Simulation summary

According to B3LYP-D4/C-PCM with no outer waters, [NbO(C6H4O2)(OH)2(H2O)]⁻(aq) (distorted octahedral, singlet, ligand bound by 2 phenolic O; ligand, in any protonation state: catecholate) has a bond length from Nb to the ligand's phenolic O of 2.071 Å, a Nb–O bond length for the oxo ligand of 1.753 Å, a Nb–O distance to the hydroxido ligand of 1.974 Å and a distance between niobium and the coordinated water oxygen of 2.535 Å.